Cs2SiCl2F4 (space group I4/mmm) | DFT-r2SCAN (remark: doubtful: the cell and its end members may not have kept one structure) | energy of mixing from Cs2SiF6 and Cs2SiCl6 in the Fm-3m structure 7.396 meV/atom
Cs2SiCl3F3 (space group Fmm2) | DFT-PBEsol (remark: doubtful: the cell and its end members may not have kept one structure) | energy of mixing from Cs2SiF6 and Cs2SiCl6 in the Fm-3m structure 12.53 meV/atom